At the a mean-field microkinetic model on r2SCAN+rVV10//rev-vdW-DF2 (worse than guessing on published processes) level, thermal ALD of Rh on Rh(211) from Rh(C2H4)2Cp, then N2H4 (doses: 10 Pa for 2 s then 100 Pa for 10 s, with 5 s purges) (remark: this model missed its lab check; every site acts as a step edge in the model; the precursor already loosens a ligand as it lands; the model has no sink for the precursor's carbon, so any that stays limits growth; the slab's lower magnetic state isn't used; self-limited growth) shows a net Rh growth per cycle (400 °C) of 1.9 atoms/nm².

At the a mean-field microkinetic model on RPBE//rev-vdW-DF2 (worse than guessing on published processes) level, RhSi growth on the Si-terminated (011) surface of MnP-type RhSi (lattice parameters b < a < c) by thermal ALD with (C5H5)Rh(C2H4)2 first and SiH2Cl2 second (doses: 10 Pa for 2 s then 100 Pa for 10 s, with 5 s purges) (remark: this model missed its lab check; the model has no sink for the precursor's carbon, so any that stays limits growth; some by-products' volatility is assumed; no growth of RhSi; that may be false, as this functional puts deposition too far uphill) shows a net Rh growth per cycle (100 °C) of 0.00 atoms/nm², a net Si growth per cycle (100 °C) of 0.00 atoms/nm², a net Rh growth per cycle (200 °C) of 0.00 atoms/nm², a net Si growth per cycle (200 °C) of 0.00 atoms/nm², a net Rh growth per cycle (300 °C) of 0.00 atoms/nm² and a net Si growth per cycle (300 °C) of 0.00 atoms/nm².